DFT results

- SiBr2N(CH3)2 adsorbed on Si-terminated NbSi2(10-12): rev-vdW-DF2 (remark: this method missed its lab check; some starts fell apart, so it may be short-lived) E_form relative to CH4, NH3, SiH4, HBr and H2 gases -1.87 eV
- CH3NC(C)O/Ru(10-11) adsorption system: r²SCAN+rVV10//rev-vdW-DF2 (remark: the same calculation in rev-vdW-DF2 missed its lab check) formation energy w.r.t. CH4(g) + H2O(g) + NH3(g) + H2(g) 3.03 eV
- an O vacancy holding two H in amorphous In-Ga-Zn oxide (In:Ga:Zn = 1:3:6), mean over sites, Fermi level at the conduction band minimum, against ½O2 and ½H2: HSE06 (relaxed in HSE06) (remark: a learned potential made the glass; not checked against measurements) ΔE_f (charge +2) 3.23 eV, ΔE_f (charge 0) 3.69 eV
- oxygen adatom on the (110) surface of molybdenum: r²SCAN+rVV10//rev-vdW-DF2 (remark: the same calculation in rev-vdW-DF2 missed its lab check) formation energy w.r.t. H2O(g) + H2(g) -1.92 eV
- CHCHCHCHCCHC/Ni(111) adsorption system: RPBE//rev-vdW-DF2 (remark: the same calculation in rev-vdW-DF2 missed its lab check) formation energy w.r.t. CH4(g) + H2(g) 10.25 eV
- Ir(CH2CHCH)/Ir(211) adsorption system: rev-vdW-DF2 (remark: this method missed its lab check) reaction energy of formation from solid iridium, gaseous CH4 and gaseous H2 1.96 eV
- a-In2O3 containing one excess H2O as molecular water or two hydroxyls, at a site beside a void where it rests at charge 0 as two hydroxyls, with O bonded to In at 2.14 Å, In at 2.21 Å, In at 2.64 Å, and O bonded to In at 2.25 Å, In at 2.29 Å, In at 2.30 Å, Fermi level at the conduction band minimum, against water vapour: HISS (remark: a learned potential made the glass; not checked against measurements, and a related check on crystals missed; without dispersion; one site in one model; includes a lasting rearrangement of the glass) ΔE_f (charge 0) -1.50 eV
- c-CH(SiCl2)CHCHCHCH on CoSi(100) with mixed Co/Si termination: RPBE//rev-vdW-DF2 (remark: the same calculation in rev-vdW-DF2 missed its lab check) formation energy w.r.t. HCl(g) + SiH4(g) + CH4(g) + H2(g) 4.50 eV
- adsorbed CH2CC on Al-terminated θ-CuAl2(001): r²SCAN+rVV10//rev-vdW-DF2 (remark: the same calculation in rev-vdW-DF2 missed its lab check; the surface itself rearranges) formation energy w.r.t. CH4(g) + H2(g) 4.27 eV
- adsorbed C2H5 on the Si-terminated (011) surface of MnP-type RhSi (axis convention b < a < c): optB88-vdW//rev-vdW-DF2 (remark: the same calculation in rev-vdW-DF2 missed its lab check) formation energy w.r.t. CH4(g) + H2(g) 0.38 eV
- Si-terminated C49-TiSi2(021) slab (cell edges a < c < b) with adsorbed SiH3SiHSiH3: optB88-vdW//rev-vdW-DF2 (remark: the same calculation in rev-vdW-DF2 missed its lab check) formation energy w.r.t. SiH4(g) + H2(g) -1.08 eV
- Rh(CO)3 on CO-precovered Rh(111) (4.0 CO/nm²), slab area 1.01 × 10⁻¹⁴ cm² per cell: optB88-vdW//rev-vdW-DF2 (remark: the same calculation in rev-vdW-DF2 missed its lab check on clean surfaces) E_f (vs. Rh(s), CH4(g), H2O(g), H2(g)) 3.28 eV, shift in adsorption energy vs. the clean surface (positive if weaker) 0.09 eV
- SiH(CH3)2/Co(0001) adsorption system: optB88-vdW//rev-vdW-DF2 (remark: the same calculation in rev-vdW-DF2 missed its lab check) E_form (ref. CH4(g), SiH4(g), H2(g)) -0.91 eV
- CH2C on Co/Si-terminated CoSi2(110): RPBE//rev-vdW-DF2 (remark: the same calculation in rev-vdW-DF2 missed its lab check) formation energy w.r.t. CH4(g) + H2(g) 3.06 eV
- interstitial O in amorphous InGaZnO4 (cooled at 270 K/ps), at a site where it rests at charge 0 as a peroxide ion, with O bonded to Ga at 1.90 Å, Ga at 2.04 Å, and O bonded to In at 2.31 Å, Zn at 2.31 Å, In at 2.63 Å, Fermi level at the conduction band minimum, against ½O2: HSE06 (remark: a learned potential made the glass; not checked against measurements, and a related check on crystals missed; a single hole may be bound too weakly; one site in one model) ΔE_f (charge -1) 0.56 eV
- AlF2 adsorbed on Al/Ir-terminated IrAl(110): optB88-vdW//rev-vdW-DF2 (remark: the same calculation in rev-vdW-DF2 missed its lab check) reaction energy of formation from solid aluminum, gaseous HF and gaseous H2 -4.87 eV